First-principles data

At the WC level, rutile-type ZrO$_{2}$ in P4$_{2}$/mnm (remark: doubtful: it includes the strain energy of another functional's geometry) shows an E − E$_{fluorite}$ of 34.81 meV/atom.
According to DFT-PBE, polar orthorhombic HfO$_{2}$ in Pca2$_{1}$ has an E − E$_{fluorite}$ of -61.71 meV/atom.